DFT results

Calculations on a Nb_Hf center in monoclinic HfO2 in #14 (charge -1, spin 1, about C1 symmetry, nucleus: O with 3 Hf at 2.12 to 2.23 Å and 1 Nb at 2.22 Å, 2.22 Å from the atom with the most spin) with HSE06 yield an isotropic ¹⁷O hyperfine constant A_iso of 0.48 MHz, an electron–nuclear dipolar coupling constant T for ¹⁷O (A∥ = A_iso + 2T) of -2.16 MHz, a nuclear quadrupole coupling constant of ¹⁷O of -0.78 MHz, an electric field gradient asymmetry parameter of 0.76, a local spin population from Voronoi analysis of 0.058 electrons and a N_p↑ − N_p↓ in the atom's PAW sphere of 0.010 electrons. With r2SCAN on HSE06 geometries, we obtain for the V_In-Sn_In associate in bixbyite In2O3 in #206 (charge -1, spin 1/2, on the In site with 6 O at a mean 2.18 Å and the In site with 6 O at a mean 2.19 Å, about C1 symmetry, nucleus: O with 4 In at 2.17 to 2.26 Å, 2.73 Å from the atom with the most spin) (remark: this charge is never the stable one; in a test radical the isotropic part was over 25% off the all-electron value) an isotropic ¹⁷O hyperfine constant A_iso of -5.11 MHz and an electron–nuclear dipolar coupling constant T for ¹⁷O (A∥ = A_iso + 2T) of -9.75 MHz.